{"formula": "Pd8Au2P", "sg": "Immm", "xc": "r2SCAN", "worst-axis resistivity scaling figure of merit ρ0 × λ [×10⁻¹⁶ Ω m²]": 20.7}
{"formula": "CrCoP", "sg": "P-62m", "xc": "r2SCAN", "worst-axis resistivity scaling figure of merit ρ0 × λ [×10⁻¹⁶ Ω m²]": 33.9}
{"formula": "La2Au6Ga3", "sg": "R-3c", "xc": "r2SCAN", "worst-axis resistivity scaling figure of merit ρ0 × λ [×10⁻¹⁶ Ω m²]": 28.2}
{"formula": "Co3Rh3Pt2", "sg": "Pmmm", "xc": "r2SCAN", "worst-axis resistivity scaling figure of merit ρ0 × λ [×10⁻¹⁶ Ω m²]": 8.77, "spin polarisation of the current [%]": 13}
{"formula": "La6PdZn", "sg": "I4/mmm", "xc": "r2SCAN", "worst-axis resistivity scaling figure of merit ρ0 × λ [×10⁻¹⁶ Ω m²]": 88.9}
{"formula": "MnFeCo2", "sg": "Imm2", "xc": "r2SCAN", "worst-axis resistivity scaling figure of merit ρ0 × λ [×10⁻¹⁶ Ω m²]": 13.6, "spin polarisation of the current [%]": 67}
{"formula": "Y6CTe3S2", "sg": "C2/m", "xc": "r2SCAN", "worst-axis resistivity scaling figure of merit ρ0 × λ [×10⁻¹⁶ Ω m²]": 51.2}
{"formula": "Cu3P", "sg": "P63cm", "xc": "r2SCAN", "worst-axis resistivity scaling figure of merit ρ0 × λ [×10⁻¹⁶ Ω m²]": 75.0}
{"formula": "Ca2Ir3AgSn4", "sg": "P-4m2", "xc": "r2SCAN", "worst-axis resistivity scaling figure of merit ρ0 × λ [×10⁻¹⁶ Ω m²]": 29.1}
{"formula": "NiRh2Te4", "sg": "C2/m", "xc": "r2SCAN", "worst-axis resistivity scaling figure of merit ρ0 × λ [×10⁻¹⁶ Ω m²]": 46.3}
{"formula": "Mg3Cu4Ge4", "sg": "Immm", "xc": "r2SCAN", "worst-axis resistivity scaling figure of merit ρ0 × λ [×10⁻¹⁶ Ω m²]": 20.6}
{"formula": "Ti2Bi", "sg": "I4/mmm", "xc": "r2SCAN", "worst-axis resistivity scaling figure of merit ρ0 × λ [×10⁻¹⁶ Ω m²]": 126}
{"formula": "Cr3CoRh4", "sg": "I4/mmm", "xc": "r2SCAN", "worst-axis resistivity scaling figure of merit ρ0 × λ [×10⁻¹⁶ Ω m²]": 22.0}
{"formula": "PdTi6S12", "sg": "C2/m", "xc": "r2SCAN", "worst-axis resistivity scaling figure of merit ρ0 × λ [×10⁻¹⁶ Ω m²]": 101}
{"formula": "Hf3Zr3PtBi2", "sg": "P-62m", "xc": "r2SCAN", "worst-axis resistivity scaling figure of merit ρ0 × λ [×10⁻¹⁶ Ω m²]": 88.3}
{"formula": "Ti2NbRh5", "sg": "Pbam", "xc": "r2SCAN", "worst-axis resistivity scaling figure of merit ρ0 × λ [×10⁻¹⁶ Ω m²]": 28.1}
{"formula": "CaIrIn4", "sg": "Pmma", "xc": "r2SCAN", "worst-axis resistivity scaling figure of merit ρ0 × λ [×10⁻¹⁶ Ω m²]": 40.8}
{"formula": "NbNiRh", "sg": "Amm2", "xc": "r2SCAN", "worst-axis resistivity scaling figure of merit ρ0 × λ [×10⁻¹⁶ Ω m²]": 34.2}
{"formula": "Y5Sn3Ge", "sg": "P6_3/mcm", "xc": "r2SCAN", "worst-axis resistivity scaling figure of merit ρ0 × λ [×10⁻¹⁶ Ω m²]": 58.5}
{"formula": "Mn5Ga2Si", "sg": "I4/mmm", "xc": "r2SCAN", "worst-axis resistivity scaling figure of merit ρ0 × λ [×10⁻¹⁶ Ω m²]": 14.0, "spin polarisation of the current [%]": 7}
{"formula": "MgGa", "sg": "C2/m", "xc": "r2SCAN", "worst-axis resistivity scaling figure of merit ρ0 × λ [×10⁻¹⁶ Ω m²]": 11.9}
{"formula": "zinc metal", "sg": "C2/m", "xc": "r2SCAN", "worst-axis resistivity scaling figure of merit ρ0 × λ [×10⁻¹⁶ Ω m²]": 11.3}
{"formula": "Pd4In3Al", "sg": "R3", "xc": "r2SCAN", "worst-axis resistivity scaling figure of merit ρ0 × λ [×10⁻¹⁶ Ω m²]": 15.1}
{"formula": "CuAu6", "sg": "R-3m", "xc": "r2SCAN", "worst-axis resistivity scaling figure of merit ρ0 × λ [×10⁻¹⁶ Ω m²]": 9.16}
{"formula": "HfCu2Ga2", "sg": "I4/mmm", "xc": "r2SCAN", "worst-axis resistivity scaling figure of merit ρ0 × λ [×10⁻¹⁶ Ω m²]": 13.2}
{"formula": "Y2Ta2C3", "sg": "C2/m", "xc": "r2SCAN", "worst-axis resistivity scaling figure of merit ρ0 × λ [×10⁻¹⁶ Ω m²]": 32.5}
{"formula": "La6SbTe3S2", "sg": "C2/m", "xc": "r2SCAN+rVV10", "worst-axis resistivity scaling figure of merit ρ0 × λ [×10⁻¹⁶ Ω m²]": 44.4}
{"formula": "La2MgSn8", "sg": "P4/mmm", "xc": "r2SCAN", "worst-axis resistivity scaling figure of merit ρ0 × λ [×10⁻¹⁶ Ω m²]": 17.1}
{"formula": "GaSnGe2", "sg": "I-42d", "xc": "r2SCAN", "worst-axis resistivity scaling figure of merit ρ0 × λ [×10⁻¹⁶ Ω m²]": 16.0}
{"formula": "Au12Zn3Al", "sg": "P4/mmm", "xc": "r2SCAN", "worst-axis resistivity scaling figure of merit ρ0 × λ [×10⁻¹⁶ Ω m²]": 10.5}
{"formula": "Sc8NiGa2", "sg": "C2/m", "xc": "r2SCAN", "worst-axis resistivity scaling figure of merit ρ0 × λ [×10⁻¹⁶ Ω m²]": 61.7}
{"formula": "La2IrZnIn", "sg": "P2_1/m", "xc": "r2SCAN", "worst-axis resistivity scaling figure of merit ρ0 × λ [×10⁻¹⁶ Ω m²]": 34.8}